Calculated properties

Crystal & Symmetry & System & Method & Remark & Result \\
\hline
Sr$_2$Al(20$\bar{1}$) surface & C2/m, #12 & terminated by Sr over Sr & DFT (r2SCAN) & - & isotropic surface stress f (tensile positive) 0.2 N/m \\
LaY7O12 & C2/c & (001) surface, ending in Y4O6 over O, from the bulk band edges & hybrid DFT (HSE06) & - & ionization energy 5.80 eV \\
CsNaTe & P4/nmm, #129 & thulium-for-sodium substitution & r2SCAN+rVV10 with HSE06 band edges & further charges may be stable & ZPL position for hole capture by a center of charge +1 1.92 eV; Franck–Condon shift for hole capture at charge +1 0.34 eV; mean phonon energy E$_{ph}$ for capture of a hole by the +1 charge state 13 meV; lower bound on the Huang–Rhys factor S for hole capture in charge state +1 26.1; ΔE$_b$ (classical, nonradiative hole capture, q = +1) 1.86 eV; E$_{em}$ (radiative h⁺ capture, initial charge +1) 1.59 eV \\
ZnO0.929Se0.071 & P63mc & random alloy & DFT (r2SCAN) & - & ΔH$_f$ -1.54 eV atom⁻¹ \\
ordered Hf$_{0.5}$Zr$_{0.5}$O$_2$ & Pc, #7 & defect pair of a lanthanum-for-hafnium substitution and an aluminum-for-hafnium substitution, an ordered alloy & hybrid DFT (HSE06) & the host may rearrange around Al_Hf–La_Hf(+1); the host may rearrange around Al_Hf–La_Hf(0) & (0/+) level relative to the valence band maximum 0.46 eV; (0/+) level's depth below the conduction band minimum 5.13 eV \\
anatase TiO$_2$ & I4$_1$/amd, #141 & defect pair of an oxygen monovacancy and a nitrogen-for-oxygen substitution & hybrid DFT (HSE06) & N_O–v_O(+7) may not be converged; a level of N_O–v_O may be missing & E$_b$ for N$_{O}^{5+}$ + V$_{O}^{2+}$ ⇌ (N$_{O}$–V$_{O}$)$^{7+}$ (positive = bound) -0.35 eV \\
YScO$_3$(11$\bar{2}$0) surface & P6$_3$cm, #185 & terminated by Sc$_3$O$_6$ over Y$_6$O$_6$ & DFT (r2SCAN) & - & offset of the empty surface band minimum below the bulk CBM 0.21 eV; isotropic surface stress f (tensile positive) 1.6 N/m \\
rhombohedral Al4C3 & R-3m & C on Al's site, site 6c at 0 0 0.13 & DD-RSH-CAM & - & (0/+) level relative to the valence band maximum 2.04 eV; (0/+) level's depth below the conduction band minimum 0.27 eV \\
SiSeS & Cmmm, #65 & fluorine-for-selenium substitution, in the growth that favours it most & r2SCAN+rVV10 with HSE06 band edges & - & formation energy E$_f$ of the defect with charge +1 for a Fermi level at the top of the valence band 0.50 eV; formation energy E$_f$ of the defect with charge 0 for a Fermi level at the top of the valence band 1.65 eV; formation energy E$_f$ of the defect with charge -1 for a Fermi level at the top of the valence band 3.80 eV \\
Li$_3$HoSb$_2$ & P$\bar{3}$m1, #164 & oxygen-for-antimony substitution, in the growth that favours it most & r2SCAN with HSE06 band edges & - & E$_{form}$ (E$_F$ at midgap) 2.30 eV \\
MnPt$_3$Se$_8$(0001) surface & R$\bar{3}$m, #166 & terminated by 4 Se over MnPt$_3$, from the bulk band edges & r2SCAN+rVV10 & - & electron affinity 5.24 eV \\
half-Heusler HfCoSb & F-43m & Sn on Sb's site & r2SCAN with HSE06 band edges & - & (−/0) level relative to the valence band maximum 0.03 eV; (−/0) level's depth below the conduction band minimum 1.45 eV \\